## Sr3In3Ge2TaO14 [P321, trigonal]
DFT-PBEsol results
lowest optical phonon frequency at Γ (imaginary shown as negative): -87.35 cm⁻¹
direction-averaged optical dielectric constant: 3.799
long-wavelength index of refraction (isotropic average): 1.949
signed birefringence (nε − nω): 0.122

## V2GaScO8 [P-1, triclinic]
PET-OMAD-S (machine-learned potential) results
lowest optical phonon frequency at Γ (imaginary shown as negative): 92.52 cm⁻¹